First-principles data

| Compound | Symmetry | Theory | D(E) averaged from about 0.2 eV below to about 0.2 eV above EF [states/eV per atom] | Spin polarization near the Fermi level [%] | Maximum local spin moment [μB] |
|---|---|---|---|---|---|
| Pt3Ir2Co5 | P3m1, No. 156 | r²SCAN | 0.940 | -34.86 | 2.053 |